BaGe7As10P2 (P-1) | SevenNet-l3i5 (machine-learned potential) | vt (polycrystal): 1.640 km s⁻¹ | Debye characteristic temperature from elastic data: 186.3 K
Sc6MoAs2 (P-62m), (10-10) surface, 12.6 Å film | DFT (r2SCAN) | surface formation energy: 1.0 J m-2
ZrSnS4 (Pmn21) | r²SCAN+rVV10 | harmonic mean of the directional hole effective masses: 0.723 m_e
Zn3Cu2Ca (P6/mmm), Y incorporated on the Ca sublattice (Y_Ca), 1 out of 6 | DFT (PBEsol) | N(E) within ~0.4 eV of EF: 0.449 states/eV per atom
Ge3AsP2 (C2/m), Sb substituting for Ge (next to 1 Ge and 3 P), 1 in 18 | r²SCAN+D3(BJ) (remark: doubtful) | substitution energy: 1.4 eV
CaZnSn (Pnma) | MACE-MPA-0 (machine-learned potential) | compression modulus: 44 GPa
8H-SiC (P63mc), In substituting for Si (site 3 of 4), 12.5% In | hybrid DFT (HSE06) (remark: doubtful: a missing or small moment may come from starting with too little spin, or none) | calculated widest band gap in the vicinity of the Fermi level: 0.450 eV | total magnetic moment per cell: 0.000 μB | largest on-site spin moment: 0.000 μB; vs expt.: undoped SiC (8H, P63mc): band gap 2.86 eV (indirect, exciton gap)
Ga2MgSiN4(100) surface (I-42m), t_film = 9.1 Å | PBEsol+D3(BJ) | valence band maximum below the vacuum level: 5.8 eV
VMoTiO6(100) surface (P4_2nm), t_film = 4.7 Å | DFT (r2SCAN) | nearest-neighbor distance averaged over all atoms: 1.836 Å | extent of the slab's atomic coordinates along the surface normal: 4.700 Å | shortest interatomic contact: 1.804 Å
β-cristobalite-type germanium(IV) oxide (I-42d) | HSE06+BSE | median energy of optical excitations: 9.438 eV
Hg5BeTe6(010) surface (Cm), t_film = 13.5 Å | DFT (LDA) (remark: doubtful: it includes the strain energy of another functional's geometry) | surface formation energy: 0.3 J m-2
CoLa2Si(11-20) surface (R3m), t_film = 6.1 Å | DFT (r2SCAN) | surface formation energy: 1.0 J m-2
GaAlIn2P2As2 (P2) | hybrid DFT (HSE06) | VRH shear modulus G: 40.10 GPa | aggregate Young's modulus Y (VRH): 101.1 GPa | ΔE_mix vs. P2221 InGaPAs and P2221 InAlPAs: 0.931 meV per atom | polycrystalline Poisson's ratio ν (Hill average): 0.261 | empirically estimated Vickers hardness: 6.056 GPa | polycrystalline longitudinal elastic wave velocity vl: 5.175 km s⁻¹
VNbSb4(010) surface (Cm), t_film = 7.2 Å | vdW-DF2 (remark: doubtful: it includes the strain energy of another functional's geometry) | surface formation energy: 0.8 J m-2
CSi3 (Cmme) | DFT (r2SCAN) | N(E) within ~0.4 eV of EF: 0.129 states/eV per atom
PdPt2Co (R-3m) | PET-OMat-S (machine-learned potential) | lowest optical phonon frequency at Γ (imaginary shown as negative): 56.61 cm-1